crystal; case; functional; remark; highest occupied eigenvalue aligned to the electrostatic vacuum potential on the atom's side [eV]; E_LUMO − E_vac (atom side) [eV]
Rh adatom on freestanding h-BN monolayer with a one-ring, six-atom pore, 6 rim atoms each bonded to one H; where it lands, in a periodic sheet of 72 atoms; r2SCAN+rVV10; -; -4.25; -2.70
single Li atom on freestanding monolayer 1H-MoS2 with a V_Mo defect; where it lands, in a periodic sheet of 80 atoms; r2SCAN+rVV10; -; -5.52; -5.19
one In atom on free-standing monolayer h-BN with a four-atom hole (one B and its three neighbours); where it lands, in a periodic sheet of 68 atoms; HSE06+rVV10 on r2SCAN+rVV10 geometries; -; -3.51; -2.44
lone V atom on a substrate-free pristine 1H-WSe2 single layer; where it lands, in a periodic sheet of 81 atoms; HSE06+rVV10 on r2SCAN+rVV10 geometries; -; -4.03; -3.25
one cesium atom on an unsupported 1H-WS2 monolayer with a pair of sulfur vacancies stacked directly above one another in the two faces; where it lands, in a periodic sheet of 79 atoms; r2SCAN+rVV10; -; -4.01; -3.56
single Ni atom on suspended 1H-MoS2 monolayer with three S-column vacancies surrounding a single ring; where it lands, in a periodic sheet of 75 atoms; r2SCAN+rVV10; -; -5.74; -5.23
one cobalt atom on free-standing monolayer 1H-WSe2 with a vacancy of one tungsten and all its six selenium neighbours; where it lands, in a periodic sheet of 74 atoms; r2SCAN+rVV10; -; -5.35; -5.09
one Bi atom on unsupported monolayer h-BN with one missing B atom; where it lands, in a periodic sheet of 71 atoms; r2SCAN+rVV10; -; -5.58; -1.42
one gallium atom on an unsupported, defect-free monolayer of 1T-ZrS2; where it lands, in a periodic sheet of 48 atoms; r2SCAN+rVV10; the spin state depends on the k-mesh; -5.06; -4.99
one Sb adatom on free-standing monolayer 1H-MoS2 with one Mo replaced by Nb; where it lands, in a periodic sheet of 81 atoms; r2SCAN+rVV10; -; -5.71; -4.60
one Li atom on free-standing monolayer 1H-MoSe2 with two Se vacancies, one in each face and as close as they can be; where it lands, in a periodic sheet of 79 atoms; HSE06+rVV10 on r2SCAN+rVV10 geometries; -; -5.08; -3.94
lone Nb atom on a substrate-free pristine 1H-WS2 single layer; where it lands, in a periodic sheet of 81 atoms; HSE06+rVV10 on r2SCAN+rVV10 geometries; -; -4.45; -3.44
single Ru atom on suspended monolayer h-BN with a B monovacancy, 2% biaxial tension applied; where it lands, in a periodic sheet of 71 atoms; HSE06+rVV10 on r2SCAN+rVV10 geometries; -; -5.29; -3.09
one magnesium atom on free-standing monolayer 1H-MoSe2 with a vacancy of one molybdenum and all its six selenium neighbours; where it lands, in a periodic sheet of 74 atoms; HSE06+rVV10 on r2SCAN+rVV10 geometries; -; -5.66; -5.28
one Au atom on substrate-free monolayer 1H-WS2 with an isolated O_S point defect in the top S sublayer; where it lands from above, in a periodic sheet of 81 atoms; r2SCAN+rVV10; -; -5.48; -4.60
one Cu atom on free-standing monolayer h-BN with a Stone-Wales defect; where it lands from above, in a periodic sheet of 72 atoms; HSE06+rVV10 on r2SCAN+rVV10 geometries; the atom heals the defect; -4.20; -2.70